Simulation summary

ordered MgS₀.₅Te₀.₅ (space group P3m1), +1.5% biaxial strain in the (0001) plane by r²SCAN → lowest optical-branch frequency at the BZ center (negative for an imaginary mode) 69.17 cm^-1
NbNi (space group Pmma) by GGA-PBEsol → lowest optical-branch frequency at the BZ center (negative for an imaginary mode) 36.12 cm^-1
Cd4Co (space group I4/m) by r²SCAN → density of states within about 0.2 eV of the Fermi energy 0.368 states/eV per atom
InPS (space group P2₁/m) by LDA → volume 19.4 Å3/atom